Computed values

Task: estimate the r2SCAN+rVV10 result for PbBi₂Se₄ (R3m, rhombohedral).
Answer: average volume per atom 29.3 A^3/atom

Task: estimate the DFT (r2SCAN) result for Co₃SiP₅ (Pmn2₁, orthorhombic).
Answer: average volume per atom 12.9 A^3/atom

Q: What does r2SCAN+rVV10 give for NbO₂I (P2₁/m, monoclinic)?
A: The average volume per atom is 19.3 A^3/atom.

Task: estimate the DFT (r2SCAN) result for CaMgIn (P6̄2m, hexagonal).
Answer: average volume per atom 27.4 A^3/atom

Task: estimate the DFT (r2SCAN) result for CaMg₂Pd₄ (I4/mmm, tetragonal).
Answer: average volume per atom 17.8 A^3/atom

Q: What does DFT (r2SCAN) give for ScHTe (P6̄m2, hexagonal)?
A: The average volume per atom is 16.7 A^3/atom.

Task: estimate the r2SCAN+rVV10 result for KSn₄P₃ (R3̄m, rhombohedral).
Answer: average volume per atom 26.0 A^3/atom

Task: estimate the DFT (r2SCAN) result for Rh₇Bi₄S₄ (C2/m, monoclinic).
Answer: average volume per atom 19.2 A^3/atom